Task: estimate the r2SCAN+rVV10 result for initially bare amorphous Al2O3, after adsorbing 0.9 HBr per nm² (1.11 nm² cell) (remark: a rebuilt layer, which a real surface needn't reach; from a provisional projection; one patch of a glass that a learned potential made).
Answer: avg. ICOHP (Al–O back bonds, intact), before modification, surface Al binding 1 added Br -6.67 eV and back-bond strength as mean ICOHP after modification, intact Al–O bonds of surface Al bonded to 1 added Br -5.69 eV

Task: estimate the r2SCAN+rVV10 result for initially bare hexagonal La2O3(0001), after adsorbing 11.6 HF per nm² (1.20 nm² cell) (remark: a rebuilt layer, which a real surface needn't reach; from a provisional projection).
Answer: avg. ICOHP (La–O back bonds, intact), before modification, surface La binding 3 added F -3.49 eV and back-bond strength as mean ICOHP after modification, intact La–O bonds of surface La bonded to 3 added F -3.43 eV

Task: estimate the r2SCAN+rVV10 result for hydroxylated monoclinic ZrO2(001), with 7.5 bridging OH per nm², after adsorbing 5.6 HF per nm² (1.07 nm² cell) (remark: a lower structure may exist; a rebuilt layer, which a real surface needn't reach; from a provisional projection).
Answer: avg. ICOHP (Zr–O back bonds, intact), before modification, surface Zr binding 1 added F -4.25 eV and back-bond strength as mean ICOHP after modification, intact Zr–O bonds of surface Zr bonded to 1 added F -3.88 eV

Q: What does r2SCAN+rVV10 give for the initially bare (110) surface of rutile GeO2 after exchanging 2.8 oxygen atoms per square nanometer for 2 fluorine atoms apiece (1.07 nm² cell) (remark: from a provisional projection; sensitive to the slab's thickness)?
A: The avg. ICOHP (Ge–O back bonds, intact), before modification, surface Ge binding 1 added F is -5.55 eV and the back-bond strength as mean ICOHP after modification, intact Ge–O bonds of surface Ge bonded to 1 added F is -5.65 eV.

Task: estimate the r2SCAN+rVV10 result for the originally adsorbate-free (001) facet of anatase TiO2 after an uptake of 3.1 HBr per nm² (1.28 nm² cell) (remark: a rebuilt layer, which a real surface needn't reach; from a provisional projection; the starting surface has a lower form).
Answer: avg. ICOHP (Ti–O back bonds, intact), before modification, surface Ti binding 1 added Br -4.66 eV and back-bond strength as mean ICOHP after modification, intact Ti–O bonds of surface Ti bonded to 1 added Br -4.65 eV

Task: estimate the r2SCAN+rVV10 result for the initially bare (110) surface of rutile SnO2 after exchanging 1.6 oxygen atoms per square nanometer for 2 bromine atoms apiece (1.29 nm² cell) (remark: from a provisional projection; sensitive to the slab's thickness).
Answer: avg. ICOHP (Sn–O back bonds, intact), before modification, surface Sn binding 1 added Br -4.54 eV and back-bond strength as mean ICOHP after modification, intact Sn–O bonds of surface Sn bonded to 1 added Br -4.55 eV